{"formula": "β-BiKP2Se6", "xc": "r²SCAN+rVV10", "effective mass of electrons [m₀]": 2.30}
{"formula": "NpScHgO6", "sg": "P312", "xc": "DFT (r2SCAN)", "effective mass of electrons [m₀]": 19.00}
{"formula": "AgAcSeS", "sg": "R-3m", "xc": "r²SCAN+rVV10", "effective mass of electrons [m₀]": 0.35}
{"formula": "AlMnCl6", "sg": "C2", "xc": "r²SCAN+U+rVV10", "effective mass of electrons [m₀]": 2.90}
{"formula": "Zn2TlRb2F7", "sg": "I4/mmm", "xc": "DFT (r2SCAN)", "effective mass of electrons [m₀]": 0.60}
{"formula": "K2GeTe4", "sg": "P2_1/c", "xc": "r²SCAN+rVV10", "effective mass of electrons [m₀]": 0.72}
{"formula": "Gd3CI3", "sg": "P2_1/m", "xc": "r²SCAN+rVV10", "effective mass of electrons [m₀]": 0.47}
{"formula": "Cr3RbS3", "sg": "P6_3/m", "xc": "DFT (r2SCAN)", "effective mass of electrons [m₀]": 1.30}
{"formula": "RbPmSe2O8", "sg": "P-3", "xc": "DFT (r2SCAN)", "effective mass of electrons [m₀]": 0.62}
{"formula": "Bi2TbNa3S6", "sg": "C2/m", "xc": "DFT (r2SCAN)", "effective mass of electrons [m₀]": 0.63}
{"formula": "YCmSe3", "sg": "Cmcm", "xc": "r²SCAN+rVV10", "effective mass of electrons [m₀]": 0.61}
{"formula": "Cs3Ca2I7", "sg": "I4/mmm", "xc": "r²SCAN+rVV10", "effective mass of electrons [m₀]": 0.62}
{"formula": "PuScCl6", "sg": "C2/m", "xc": "r²SCAN+rVV10", "effective mass of electrons [m₀]": 8.90}
{"formula": "ordered TlTe0.5S1.5", "sg": "Pnma", "xc": "r²SCAN+rVV10", "effective mass of electrons [m₀]": 0.55}
{"formula": "potassium hydrogen disilicate", "sg": "C2/m", "xc": "DFT (r2SCAN)", "effective mass of electrons [m₀]": 0.54}
{"formula": "Na2Cu3O4", "sg": "C2/m", "xc": "DFT (r2SCAN)", "effective mass of electrons [m₀]": 2.80}
{"formula": "RbNaAgH3", "sg": "P21/m", "xc": "DFT (r2SCAN)", "effective mass of electrons [m₀]": 0.63}
{"formula": "RbAgNpSe3", "sg": "Cmcm", "xc": "r²SCAN+rVV10", "effective mass of electrons [m₀]": 4.00}
{"formula": "ScAgSe2", "sg": "P-42_1m", "xc": "DFT (r2SCAN)", "effective mass of electrons [m₀]": 1.20}
{"formula": "NH4SCN", "sg": "P21/c", "xc": "r²SCAN+rVV10", "effective mass of electrons [m₀]": 1.20}
{"formula": "gadolinium titanate", "sg": "C2/m", "xc": "DFT (r2SCAN)", "effective mass of electrons [m₀]": 9.20}
{"formula": "Ca2Rb2SbP", "sg": "P4mm", "xc": "r²SCAN+rVV10", "effective mass of electrons [m₀]": 0.32}
{"formula": "C16H11F3N2O3", "sg": "P-1", "xc": "r²SCAN+rVV10", "effective mass of electrons [m₀]": 25.00}
{"formula": "YPmTl2Se4", "sg": "P2/m", "xc": "r²SCAN+rVV10", "effective mass of electrons [m₀]": 0.84}
{"formula": "ZrRbCl5", "sg": "C2/c", "xc": "r²SCAN+rVV10", "effective mass of electrons [m₀]": 1.70}
{"formula": "ScNaGe2Cl8", "sg": "P-1", "xc": "r²SCAN+rVV10", "effective mass of electrons [m₀]": 1.50}
{"formula": "NaPuC2O6", "sg": "Pmc2_1", "xc": "DFT (r2SCAN)", "effective mass of electrons [m₀]": 45.00}
{"formula": "Bi3SbS6", "sg": "P2_1/m", "xc": "r²SCAN+rVV10", "effective mass of electrons [m₀]": 0.32}
{"formula": "Rb2LiNpS4", "sg": "P2/m", "xc": "r²SCAN+rVV10", "effective mass of electrons [m₀]": 9.90}
{"formula": "Pr4O4S3", "sg": "Amm2", "xc": "DFT (r2SCAN)", "effective mass of electrons [m₀]": 0.48}
{"formula": "Cr2HgBaO8", "sg": "R-3", "xc": "DFT (r2SCAN)", "effective mass of electrons [m₀]": 3.90}
{"formula": "MgMoO4", "sg": "C2/c", "xc": "r²SCAN+rVV10", "effective mass of electrons [m₀]": 2.70}